DFT results

rMGGAC gives IrTeI [P3m1] a directional harmonic mean hole mass ⟨1/m_h*⟩⁻¹ of 1.191 m0.